Computed values

r2SCAN+rVV10 gives anatase-phase TiO2 in which 1 Sc and 1 Sb replace Ti atoms in a cell of 16 formula units (unstressed, most stable arrangement identified, Pm space group) (remark: not checked against measurements) an ECoN(Sb) of 6, a maximum displacement d_max of Sb from its ideal site of 0.05 angstrom, an average bond length at the Sc sites of 2.055 angstrom, a minimum Sc bond distance d_min of 2.017 angstrom, an ECoN(Sc) of 5.9 and a maximum displacement d_max of Sc from its ideal site of 0.05 angstrom.